DFT results

[r2SCAN+rVV10] Ca2In5Bi5 (C2/m): Bader partial charge averaged over Ca sites = 1.36 e, Bader partial charge averaged over In sites = -0.07 e, Bader partial charge averaged over Bi sites = -0.48 e
[r2SCAN shifted to the HSE06 gap] CsCuGeF6 (C2, No. 5): long-wavelength refractive index = 1.44, electronic part of the relative permittivity (εel) = 2.07, refractive index at 589 nm = 1.45, optical anisotropy Δn in the long-wavelength limit = 0.015, Δn at 589 nm = 0.019, νd = 55
[r²SCAN] La2WO6 (P21/c, No. 14): Vzz at the La nucleus = -13.2 ×10²¹ V/m², asymmetry parameter of the electric field gradient at La = 0.61, La quadrupolar coupling magnitude = 65.8 MHz, position of the highest-frequency peak in the lanthanum NQR spectrum = 13.6 MHz, Vzz at the W nucleus = -6.85 ×10²¹ V/m², asymmetry parameter of the electric field gradient at W = 0.15
[r2SCAN+U+rVV10] Ca3FeCl8 (C222, No. 21): Js = 0.14 T
[r2SCAN+U] Co5SbO8 (C2/c): Vzz at the Sb nucleus = -1.86 ×10²¹ V/m², asymmetry parameter of the electric field gradient at Sb = 0.76, Sb quadrupolar coupling magnitude = 24.4 MHz, position of the highest-frequency peak in the antimony NQR spectrum = 6.73 MHz
[r2SCAN shifted to the HSE06 gap] Ba2IrH5 (I4mm, No. 107): theoretical absorption onset relative to the band gap = 0.01 eV, direct absorption onset at α = 10 μm⁻¹ = 1.05 eV, ideal solar cell efficiency η (thickness L = 0.5 μm, direct absorption) = 25.4 %
[r²SCAN] MoIrGa (I4mm, No. 107): average interband ε₂ between 800 and 2500 nm = 26
[r2SCAN+rVV10] Ba3Ga2As4 (C2/m, No. 12): imaginary part of the interband dielectric function at 3 eV = 13, imaginary part of the interband dielectric function at 5 eV = 11